First-principles data

| Compound | Case | Functional | Remark | Core-level Zn 2p binding-energy shift (relative to its element's mean in the defect-free film) [eV] |
|---|---|---|---|---|
| amorphous InGaZnO4 | Zn atom (neighbours O at 1.97, 2.02, 2.03 and 2.21 Å; H at 1.75 Å; nearest metal Zn at 2.85 Å; 1.75 Å from the defect) at interstitial H (charge -1; as H on metal; nearest metals Zn at 1.8 Å, In at 1.8 Å, In at 2.6 Å, In at 3.2 Å and Ga at 3.3 Å) | r2SCAN ΔSCF | not checked against measurements; a learned potential made the glass; usually not the lowest form at this charge; includes a lasting rearrangement of the glass; without the cell's charged background, about 0.2 eV higher per unit of positive charge | -0.07 |